Calculations on SrCuSn4 [P21/m] with r2SCAN yield an elastic constant (C11) of 95.2 GPa, an elastic constant (C12) of 28.9 GPa, an elastic constant (C13) of 38.8 GPa, an elastic constant (C22) of 79.5 GPa, an elastic constant (C23) of 36.9 GPa and an elastic constant (C33) of 62.9 GPa.
With r2SCAN, we obtain for tetragonal intermetallic ZrMnPt2 [I4/mmm, no. 139] an absorption of a small sphere in water (400 to 700 nm) of 14 μm²/μm³ and an absorption of a small sphere in water (700 to 1350 nm) of 3.3 μm²/μm³.